{"compound": "SrEuVO2Br2", "space_group": "I4mm", "method": "r²SCAN+U", "electron effective mass [m_e]": 0.85}
{"compound": "Cs2KCa2Br7", "space_group": "I4/mmm", "method": "r²SCAN+rVV10", "electron effective mass [m_e]": 0.39}
{"compound": "Rb3Ce2CrS6", "space_group": "C2/m", "method": "r²SCAN+rVV10", "electron effective mass [m_e]": 4.80}
{"compound": "C16H16N2O3", "space_group": "P-1", "method": "r²SCAN+rVV10", "electron effective mass [m_e]": 5.80}
{"compound": "RbLiSr2Br6", "space_group": "R3", "method": "r²SCAN+rVV10", "electron effective mass [m_e]": 0.38}
{"compound": "Mg3Cr2Si3O12", "space_group": "Ia-3d", "method": "r²SCAN+U", "electron effective mass [m_e]": 42.00}
{"compound": "SnS (stannous sulfide)", "space_group": "Fddd", "experiment": "SnS (orthorhombic, Pnma): electron mass = 0.45 m_e (density-of-states)", "method": "r²SCAN+rVV10", "electron effective mass [m_e]": 0.35}
{"compound": "Rb5CuO2Te", "space_group": "P4/mmm", "method": "r²SCAN+rVV10", "electron effective mass [m_e]": 0.86}
{"compound": "C12H9N2O5PV", "space_group": "P2_1/m", "method": "r²SCAN+rVV10", "electron effective mass [m_e]": 2.50}
{"compound": "Bi2Te3 (dibismuth tritelluride)", "space_group": "R3m", "experiment": "Bi2Te3 (tetradymite, R-3m): electron mass = 0.58 m_e (density-of-states)", "method": "r²SCAN+rVV10", "electron effective mass [m_e]": 0.14}
{"compound": "Cs2Li2B2P4O15", "space_group": "P-1", "method": "DFT-r2SCAN", "electron effective mass [m_e]": 0.54}
{"compound": "C10H14Cl4CoN4", "space_group": "C2/c", "method": "r²SCAN+rVV10", "electron effective mass [m_e]": 25.00}
{"compound": "Mg3SnSe4", "space_group": "I-42m", "method": "r²SCAN+rVV10", "electron effective mass [m_e]": 0.58}
{"compound": "KLaTi2O6", "space_group": "C2/c", "method": "DFT-r2SCAN", "electron effective mass [m_e]": 5.80}
{"compound": "weberite Na2MgScF7", "method": "DFT-r2SCAN", "electron effective mass [m_e]": 2.30}
{"compound": "Ba3MgRu2O9", "space_group": "P6_3/mmc", "method": "DFT-r2SCAN", "electron effective mass [m_e]": 3.40}